r²SCAN predicts that a (111) slab of BaZn13 intermetallic (Fm-3c) (half a layer of Ba termination above 3 Zn) has a Δz of surface Ba (positive away from the slab center) of 0.02 Å.

r2SCAN+rVV10 predicts that a (101) slab of BaMn2Bi2 intermetallic (I4/mmm) (Bi termination above Mn) has a Δz of surface Bi (positive away from the slab center) of 0.09 Å.

r2SCAN+rVV10 predicts that a (0001) slab of Gd2(C3H2O6)3·6H2O (R32) (3 H termination above 3 H, 3 O and Gd) has a Δz of surface H (positive away from the slab center) of -0.72 Å.

r²SCAN gives a (101) slab of PrPtAl intermetallic (Pnma) (Pr termination above Pt) a Δz of surface Pr (positive away from the slab center) of -0.06 Å.

r²SCAN gives a (10-11) slab of magnesium platinum silicide Mg2PtSi (P6_3/mmc) (Mg termination above MgSi) a Δz of surface Mg (positive away from the slab center) of 0.00 Å.

r²SCAN predicts that a (11-2) slab of nickel germanide Ni5Ge (C2/m) (Ni5Ge termination above Ni5Ge) has a Δz of surface Ni (positive away from the slab center) of -0.04 Å and a Δz of surface Ge (positive away from the slab center) of 0.07 Å.

r²SCAN gives a (100) slab of L21 Ni2NbAl (half a layer of Ni termination above NbAl) a Δz of surface Ni (positive away from the slab center) of -0.25 Å.

r2SCAN+rVV10 predicts that a (0001) slab of bismuth indium telluride BiInTe2 (R-3m) (half a layer of In termination above Te) has a Δz of surface In (positive away from the slab center) of -0.15 Å.